Calculated properties

compound & symmetry & case & method & result \\
\hline
CaY2SnO6 & R3 & - & r2SCAN+D3(BJ) & formation energy -3.2 eV/atom \\
cadmium mercury zinc telluride (Cd2HgZnTe4) & P-4m2, No. 115 & - & HSE & calculated smallest direct gap 1.162 eV \\
LiIrSe2 & R-3m & -1.5% biaxial strain in the (11-20) plane & HSE & calculated smallest direct gap 1.801 eV \\
Ba2H3Br & P-3m1, No. 164 & [11-20], [1-100] shear strain component = +4.5% & GGA-PBEsol & static dielectric constant 11 \\